Within PBEsol+DMFT, orthorhombic Co3Ga2Ge (Cmmm) (shear strain of +1.2% between the [100] and [001] directions) is found to have a largest long-lived d-shell local moment in the paramagnetic state of 0.315 Bohr magnetons, a largest instantaneous d-electron local moment of 1.378 Bohr magnetons and a quasi-particle mass in units of the bare band mass of 1.616.
YTiN2 (R-3m) was studied in PBEsol+DMFT, where its largest long-lived d-shell local moment in the paramagnetic state equals 0.089 Bohr magnetons, its largest instantaneous d-electron local moment equals 1.370 Bohr magnetons and its quasi-particle mass in units of the bare band mass equals 1.137.
Ti2PtAl3 (Cmmm) was studied in PBEsol+DMFT, where its largest long-lived d-shell local moment in the paramagnetic state equals 0.271 Bohr magnetons, its largest instantaneous d-electron local moment equals 1.648 Bohr magnetons and its quasi-particle mass in units of the bare band mass equals 1.252.
Ni5SbTe2 (I4/mmm) (at 8 GPa) was studied in PBEsol+DMFT, where its largest long-lived d-shell local moment in the paramagnetic state equals 0.077 Bohr magnetons, its largest instantaneous d-electron local moment equals 0.968 Bohr magnetons and its quasi-particle mass in units of the bare band mass equals 1.334.
HfSc3Co2 (Fmm2) was studied in PBEsol+DMFT, where its largest long-lived d-shell local moment in the paramagnetic state equals 0.049 Bohr magnetons, its largest instantaneous d-electron local moment equals 1.413 Bohr magnetons and its quasi-particle mass in units of the bare band mass equals 1.053.
hexagonal MoWSe2Te2 (P-6m2) was studied in PBEsol+DMFT, where its largest long-lived d-shell local moment in the paramagnetic state equals 0.042 Bohr magnetons and its largest instantaneous d-electron local moment equals 1.787 Bohr magnetons.
Within PBEsol+DMFT, monoclinic Cd2MnI5Cl (Cm) is found to have a largest long-lived d-shell local moment in the paramagnetic state of 4.869 Bohr magnetons and a largest instantaneous d-electron local moment of 4.882 Bohr magnetons.
Within PBEsol+DMFT, orthorhombic FeBi2 (Pnnm) is found to have a largest long-lived d-shell local moment in the paramagnetic state of 1.745 Bohr magnetons, a largest instantaneous d-electron local moment of 2.260 Bohr magnetons and a quasi-particle mass in units of the bare band mass of 3.776.
Within PBEsol+DMFT, D019 Ni3Sn is found to have a largest long-lived d-shell local moment in the paramagnetic state of 0.084 Bohr magnetons, a largest instantaneous d-electron local moment of 0.984 Bohr magnetons and a quasi-particle mass in units of the bare band mass of 1.510.
cubic ScReNi4 (F-43m) was studied in PBEsol+DMFT, where its largest long-lived d-shell local moment in the paramagnetic state equals 0.153 Bohr magnetons, its largest instantaneous d-electron local moment equals 1.054 Bohr magnetons and its quasi-particle mass in units of the bare band mass equals 1.348.
Within PBEsol+DMFT, FeTiF6 (P-1) (remark: not the ground state) is found to have a largest long-lived d-shell local moment in the paramagnetic state of 3.888 Bohr magnetons and a largest instantaneous d-electron local moment of 3.903 Bohr magnetons.
trigonal FeHfSb2 (P-3m1) was studied in PBEsol+DMFT, where its largest long-lived d-shell local moment in the paramagnetic state equals 0.345 Bohr magnetons, its largest instantaneous d-electron local moment equals 1.688 Bohr magnetons and its quasi-particle mass in units of the bare band mass equals 1.344.
Within PBEsol+DMFT, cubic GdMnCo4 (F-43m) (remark: not the ground state) is found to have a largest long-lived d-shell local moment in the paramagnetic state of 3.809 Bohr magnetons and a largest instantaneous d-electron local moment of 3.916 Bohr magnetons.
tetragonal FeCo2PdN (P4/mmm) (shear strain of +1.12% between the [110] and [001] directions) was studied in PBEsol+DMFT, where its largest long-lived d-shell local moment in the paramagnetic state equals 2.515 Bohr magnetons and its largest instantaneous d-electron local moment equals 2.761 Bohr magnetons.
L11 PtPd (R-3m) was studied in PBEsol+DMFT, where its largest long-lived d-shell local moment in the paramagnetic state equals 0.095 Bohr magnetons, its largest instantaneous d-electron local moment equals 0.742 Bohr magnetons and its quasi-particle mass in units of the bare band mass equals 1.083.
Within PBEsol+DMFT, O1-nickel(IV) oxide (P-3m1) is found to have a largest long-lived d-shell local moment in the paramagnetic state of 0.000 Bohr magnetons and a largest instantaneous d-electron local moment of 1.191 Bohr magnetons.
Hf2TiAlC4 (Pmmm) was studied in PBEsol+DMFT, where its largest long-lived d-shell local moment in the paramagnetic state equals 0.038 Bohr magnetons, its largest instantaneous d-electron local moment equals 1.470 Bohr magnetons and its quasi-particle mass in units of the bare band mass equals 1.006.
Within PBEsol+DMFT, orthorhombic Ti2VAu (Ama2) is found to have a largest long-lived d-shell local moment in the paramagnetic state of 0.561 Bohr magnetons, a largest instantaneous d-electron local moment of 2.083 Bohr magnetons and a quasi-particle mass in units of the bare band mass of 1.400.
Within PBEsol+DMFT, tetragonal MnCu (P4/mmm) is found to have a largest long-lived d-shell local moment in the paramagnetic state of 3.545 Bohr magnetons and a largest instantaneous d-electron local moment of 3.687 Bohr magnetons.
tetragonal SrNi2Ge2 (I4/mmm) was studied in PBEsol+DMFT, where its largest long-lived d-shell local moment in the paramagnetic state equals 0.071 Bohr magnetons, its largest instantaneous d-electron local moment equals 0.982 Bohr magnetons and its quasi-particle mass in units of the bare band mass equals 1.215.
Within PBEsol+DMFT, cubic PdNiIn2 (Fm-3m) is found to have a largest long-lived d-shell local moment in the paramagnetic state of 0.056 Bohr magnetons, a largest instantaneous d-electron local moment of 0.931 Bohr magnetons and a quasi-particle mass in units of the bare band mass of 1.180.
Within PBEsol+DMFT, orthorhombic Nb2WCN2 (Amm2) (shear strain of +4.5% between the [010] and [001] directions) is found to have a largest long-lived d-shell local moment in the paramagnetic state of 0.000 Bohr magnetons, a largest instantaneous d-electron local moment of 1.630 Bohr magnetons and a quasi-particle mass in units of the bare band mass of 1.051.
FePdCu2 (P4mm) (+1% uniaxial strain along [100]) was studied in PBEsol+DMFT, where its largest long-lived d-shell local moment in the paramagnetic state equals 2.623 Bohr magnetons and its largest instantaneous d-electron local moment equals 2.795 Bohr magnetons.
In2CuGa3O6 (C2/m) was studied in PBEsol+DMFT, where its largest long-lived d-shell local moment in the paramagnetic state equals 0.013 Bohr magnetons, its largest instantaneous d-electron local moment equals 0.305 Bohr magnetons and its quasi-particle mass in units of the bare band mass equals 1.001.
Within PBEsol+DMFT, orthorhombic Rh5Mg (Cmmm) is found to have a largest long-lived d-shell local moment in the paramagnetic state of 0.161 Bohr magnetons, a largest instantaneous d-electron local moment of 1.284 Bohr magnetons and a quasi-particle mass in units of the bare band mass of 1.247.
orthorhombic VRuPtAu (Pmmm) (biaxially strained by +1.5% in the (100) plane) was studied in PBEsol+DMFT, where its largest long-lived d-shell local moment in the paramagnetic state equals 0.729 Bohr magnetons, its largest instantaneous d-electron local moment equals 1.997 Bohr magnetons and its quasi-particle mass in units of the bare band mass equals 1.525.
monoclinic Cd3Pt6CoNi2 (C2/m) was studied in PBEsol+DMFT, where its largest long-lived d-shell local moment in the paramagnetic state equals 1.818 Bohr magnetons and its largest instantaneous d-electron local moment equals 1.984 Bohr magnetons.
ZrTiAs2 (P-3m1) was studied in PBEsol+DMFT, where its largest long-lived d-shell local moment in the paramagnetic state equals 0.171 Bohr magnetons, its largest instantaneous d-electron local moment equals 1.600 Bohr magnetons and its quasi-particle mass in units of the bare band mass equals 1.159.
Within PBEsol+DMFT, cubic LiTiRhPb (F-43m) (uniaxial strain ∥ [001]: +1%, transverse dimensions constant) is found to have a largest long-lived d-shell local moment in the paramagnetic state of 0.028 Bohr magnetons and a largest instantaneous d-electron local moment of 1.643 Bohr magnetons.
Within PBEsol+DMFT, rhombohedral Ti2CoAl3 (R-3m) (at 4 GPa) is found to have a largest long-lived d-shell local moment in the paramagnetic state of 0.288 Bohr magnetons, a largest instantaneous d-electron local moment of 1.652 Bohr magnetons and a quasi-particle mass in units of the bare band mass of 1.295.
TaNbAu10 (C2/m) was studied in PBEsol+DMFT, where its largest long-lived d-shell local moment in the paramagnetic state equals 0.648 Bohr magnetons, its largest instantaneous d-electron local moment equals 1.913 Bohr magnetons and its quasi-particle mass in units of the bare band mass equals 1.188.
Within PBEsol+DMFT, tetragonal palladous oxide (P4_2/mmc) is found to have a largest long-lived d-shell local moment in the paramagnetic state of 0.054 Bohr magnetons, a largest instantaneous d-electron local moment of 0.859 Bohr magnetons and a quasi-particle mass in units of the bare band mass of 1.194.